DFT results

Task: estimate the r2SCAN result for Mn7InN2 (P4/mmm).
Answer: mean atomic volume 13.0 Å^3/atom

Task: estimate the r2SCAN result for Mg2Nb2VO8 (C2/c).
Answer: magnetic moment 0.00 Bohr magnetons per atom

Q: What does r2SCAN give for tetragonal Lu2BiO2 (I4/mmm, #139)?
A: The magnetic moment is 0.00 Bohr magnetons per atom.

Q: What does r2SCAN give for a rhombohedral Ti2TaMo2(01-15) slab (R-3m, #166)?
A: The E_vac − EF is 4.56 eV.

Q: What does r2SCANh give for hexagonal ScNbN2 (P63/mmc, #194)?
A: The ΔEf is -1.91 eV/atom.

Q: What does r2SCAN give for FeCo2Ga3 (P4/mmm)?
A: The G is 81 GPa and the E is 207 GPa.

Q: What does r2SCANh give for Zn8Ta7VO28 (Cm) (no spin)?
A: The mean atomic volume is 13.2 Å^3/atom.

Q: What does r2SCAN give for monoclinic Ba2Cu5Si4 (C2/m, #12)?
A: The ΔEf is -0.26 eV/atom.

Task: estimate the r2SCAN result for Ti3Ni20B6 (Fm-3m).
Answer: computed energy gap 0.00 eV

Q: What does the study of adsorption in HSE06+D4 (starting from r2SCAN's structures) give for the (10-10) surface of Nb3AlC2 (P63/mmc)?
A: The hydrogen adsorption energy E_ads at the HSE06-D4 level is -0.74 eV, the nitrogen adsorption energy E_ads at the HSE06-D4 level is -1.83 eV and the E_ads(H) − E_ads(N) (HSE06+D4) is 1.10 eV.

Task: estimate the HSE06+D3 result for hexagonal Ga4Se3S (P-6m2, #187).
Answer: computed lowest direct bandgap 1.91 eV, computed Eg^SOC 1.82 eV, D_calc 4.97 g/cc and energy above the lowest-energy combination of other phases 4 meV per atom

Task: estimate the r2SCAN result for the (001) surface of Ca2ScSbO6 (P21/c).
Answer: specific surface energy 1.39 J/m^2

Q: What does HSE06 with spin-orbit coupling where it matters, averaged at 300 K, over all directions give for orthorhombic BaYAgSe3 (Cmcm, #63)?
A: The HSE06 mean hole effective mass mh* is 0.59 m₀.

Q: What does r2SCAN+rVV10 give for Y4Cu2AuSb8 (I-42m)?
A: The magnetic moment is 0.00 Bohr magnetons per atom.

Q: What does r2SCAN+rVV10 give for Na2Lu2B2TeO10 (P21/c)?
A: The compression modulus is 117 GPa.

Q: What does the study of a defect (r2SCAN, against HSE06's band edges) give for Ag_Ca in CaFe2O4-type calcium gallate?
A: The mid-gap defect formation energy in the most favourable chemical-potential limit is 0.86 eV.